At the transition-state theory on HSE06-D3(BJ)//r²SCAN+rVV10 level, the reaction O-H* + Ru(EtCp)2 → O-Ru(EtCp)* + EtCpH (Ru(EtCp)2 = bis(ethylcyclopentadienyl)ruthenium) at a full inhibitor layer of (dimethylamino)trimethylsilane (bound by SiMe3(NMe2) + H* → SiC3H9* + C2H7N; 2.5 per nm²), less one molecule per cell, on (101) face of α-cristobalite (SiO₂) bearing 4.9 single silanol groups per square nanometer (1.63 nm² cell, gas at 10 Pa) (remark: not checked against measurements; from a constrained structure, not a true saddle; the separated products may be too high; with estimated vibrations) shows a log10 of the site-normalized net reaction rate in s⁻¹ at 150 °C, with competing channels neglected of -25.8, a log10 of the site-normalized net reaction rate in s⁻¹ at 250 °C, with competing channels neglected of -21.5 and a log10 of the site-normalized net reaction rate in s⁻¹ at 350 °C, with competing channels neglected of -18.5.
According to transition-state theory on HSE06-D3(BJ)//r²SCAN+rVV10, the reaction N-H* + Zr(NMe2)4 → N-Zr(NMe2)3* + HNMe2 (Zr(NMe2)4 = tetrakis(dimethylamido)zirconium) on amorphous Si3N4 with 4.3 NH2 and 4.3 NH per nm² (1.16 nm² cell, gas at 10 Pa) (remark: r2SCAN+rVV10 missed its lab check on sticking probabilities; crowded by its periodic images; includes a surface proton's move; its edge-sharing tetrahedra may be unusually reactive; one patch of a glass that a learned potential made; the slab has a lower form) has a log10 of the site-normalized net reaction rate in s⁻¹ at 150 °C, with competing channels neglected of 4.0, a log10 of the site-normalized net reaction rate in s⁻¹ at 250 °C, with competing channels neglected of 2.4, a log10 of the site-normalized net reaction rate in s⁻¹ at 350 °C, with competing channels neglected of 1.0 and a log10 of the site-normalized net reaction rate in s⁻¹ at 450 °C, with competing channels neglected of 0.0.